We ran LAK on r2SCAN geometries on a Zn atom (bonded to 5 O; 3.75 Å from the defect) at interstitial H (charge -1; as a hydroxyl; nearest metals Zn at 2.3 Å, Zn at 2.5 Å, Ga at 2.6 Å, Zn at 2.6 Å and Ga at 2.7 Å) in amorphous InGaZnO4 (remark: such values missed their lab check; a learned potential made the glass; metals trap two of the electrons, and in HSE06 such forms are almost never as stable as charge +1) and found that its ⁶⁷Zn NMR quadrupolar coupling parameter C_Q is -15.4 MHz. When a Zn atom (bonded to 4 O at 1.94 to 2.05 Å) in non-crystalline In–Ga–Zn oxide with [In]:[Ga]:[Zn] = 1:1:2 (defect-free, quenched sample 4) is calculated with HSE06 on r2SCAN geometries (remark: such values missed their lab check; a learned potential made the glass), the ⁶⁷Zn NMR quadrupolar coupling parameter C_Q is 18.9 MHz. When a Zn atom (bonded to 4 O; 3.05 Å from the defect) at interstitial H (charge -1; as H on metal; nearest metals Zn at 1.7 Å, Zn at 1.8 Å, Zn at 2.5 Å, Zn at 2.6 Å and Zn at 3.0 Å) in amorphous In-Zn oxide (In:Zn = 1:3) is calculated with HSE06 on r2SCAN geometries (remark: such values missed their lab check; a learned potential made the glass; usually not the lowest form at this charge; includes a lasting rearrangement of the glass), the ⁶⁷Zn NMR quadrupolar coupling parameter C_Q is 27.2 MHz. When a Zn atom (bonded to 4 O at 1.95 to 2.15 Å) in non-crystalline In–Ga–Zn oxide with [In]:[Ga]:[Zn] = 3:1:1 (defect-free, quenched sample 4) is calculated with LAK on r2SCAN geometries (remark: such values missed their lab check; a learned potential made the glass), the ⁶⁷Zn NMR quadrupolar coupling parameter C_Q is 27.3 MHz.